Pb2ZnH6 (I4/mmm) / DFT-LDA / V/N: 10.9 Å³ per atom
NbMoSe2Te2 (P-6m2) / PBE+D3(BJ) / V/N: 22.3 Å³ per atom
Co2PtNiP2 (P-62m) / SevenNet-l3i5 (machine-learned potential) / V/N: 12.1 Å³ per atom
HfZrSe4 (P-4m2), at 3 GPa / PET-OMAD-S (machine-learned potential) / V/N: 22.4 Å³ per atom